Simulation summary

According to r2SCAN + SOC, hole carriers in N7 Sc1 Si4 Sr1 (P63mc, no. 186) has a Seebeck coefficient at 900 K (doping 1e+18 per cm³) of 783 μV/K, a Seebeck coefficient at 900 K (doping 1e+19 per cm³) of 584 μV/K, a Seebeck coefficient at 900 K (doping 1e+20 per cm³) of 386 μV/K and a Seebeck coefficient at 900 K (doping 1e+21 per cm³) of 187 μV/K. At the HSE06 + SOC level, conduction electrons in olivine-type MgAl2S4 shows a Seebeck coefficient at 900 K (doping 1e+18 per cm³) of -646 μV/K, a Seebeck coefficient at 900 K (doping 1e+19 per cm³) of -448 μV/K, a Seebeck coefficient at 900 K (doping 1e+20 per cm³) of -253 μV/K and a Seebeck coefficient at 900 K (doping 1e+21 per cm³) of -95 μV/K. At the r2SCAN + SOC level, hole carriers in Ho1 Li1 O2 (P21/c, no. 14) shows a Seebeck coefficient at 900 K (doping 1e+18 per cm³) of 832 μV/K, a Seebeck coefficient at 900 K (doping 1e+19 per cm³) of 634 μV/K, a Seebeck coefficient at 900 K (doping 1e+20 per cm³) of 435 μV/K and a Seebeck coefficient at 900 K (doping 1e+21 per cm³) of 235 μV/K. According to r2SCAN + SOC, hole carriers in O4 P1 Tm1 (I41/amd, no. 141) has a Seebeck coefficient at 900 K (doping 1e+18 per cm³) of 863 μV/K, a Seebeck coefficient at 900 K (doping 1e+19 per cm³) of 664 μV/K, a Seebeck coefficient at 900 K (doping 1e+20 per cm³) of 467 μV/K and a Seebeck coefficient at 900 K (doping 1e+21 per cm³) of 275 μV/K.